DFT results

| Formula | Case | Functional | Remark | Result |
|---|---|---|---|---|
| amorphous SiO2 with 4.1 OH/nm² | reaction [CHO2]* + MoO2Cl2 → Cl* + [CHO2]MoO2Cl at a full inhibitor layer of HCOOH (bound by HCOOH + OH* → CHO2* + H2O; 4.1 per nm²), less one molecule per cell,, 1.45 nm² supercell | rev-vdW-DF2//r2SCAN+rVV10 | not checked against measurements; one patch of a glass that a learned potential made; the slab has a lower form | transition-state energy referenced to the reactants at infinite separation 0.81 eV; activation energy Ea referenced to the adsorbed state 1.66 eV; energy of the adsorbed products relative to the separated reactants 0.00 eV; reaction energy to the fully separated products, referenced to the separated reactants 0.39 eV |
| clean Ru(0001) surface | reaction Ru(dmbd)(CO)3 → Ru(dmbd)(CO)3* (between the inhibitors; Ru(dmbd)(CO)3 = tricarbonyl(2,3-dimethylbutadiene)ruthenium) at a full inhibitor layer of aniline (bound by aniline → C6H6N* + ½ H2; 1.9 per nm²), 1.57 nm² supercell | rev-vdW-DF2//r2SCAN+rVV10 | not checked against measurements; the top may be a constrained point on the way into the layer | transition-state energy referenced to the reactants at infinite separation -0.26 eV; activation energy Ea referenced to the adsorbed state 0.45 eV |